DFT results

1. LiScSiO4 [Pnma]: r2SCAN meta-GGA magnetic moment per atom 0.0 μB/atom
2. ThGe [Fm-3m]: r2SCAN+rVV10 magnetic moment per atom 0.0 μB/atom
3. rutile titanium(IV) oxide [#136]: HSE06 hybrid DFT magnetic moment per atom 0.0 μB/atom
4. NaMgIrH6 [#216]: r2SCAN meta-GGA magnetic moment per atom 0.0 μB/atom
5. Ba3Cu2H8 [#166]: r2SCAN meta-GGA magnetic moment per atom 0.0 μB/atom
6. ThTc2Si2 [#139]: r2SCAN meta-GGA magnetic moment per atom 0.0 μB/atom
7. SmRu2Be2 [#139]: r2SCAN meta-GGA (remark: 4f moments left out; the magnetic order is undecided) magnetic moment per atom 0.1 μB/atom
8. Ta7Mo2Tl [#129]: r2SCAN+rVV10 magnetic moment per atom 0.0 μB/atom
9. Cu3I2Cl [P21/c]: r2SCAN+rVV10 magnetic moment per atom 0.0 μB/atom
10. gallium oxide hydroxide [#36]: r2SCAN meta-GGA magnetic moment per atom 0.0 μB/atom
11. Rb4MgCdO4 [I222]: r2SCAN meta-GGA magnetic moment per atom 0.0 μB/atom
12. Ti5Sn2C4 [#166]: r2SCAN meta-GGA magnetic moment per atom 0.0 μB/atom
13. Chevrel Mo3Se4: r2SCAN+rVV10 magnetic moment per atom 0.0 μB/atom
14. Hg2CrO5 [#12]: r2SCAN+U magnetic moment per atom 0.0 μB/atom
15. YNiIr2B2 [Cmmm]: r2SCAN meta-GGA magnetic moment per atom 0.0 μB/atom
16. half-Heusler titanium nickel stannide: r2SCAN meta-GGA magnetic moment per atom 0.0 μB/atom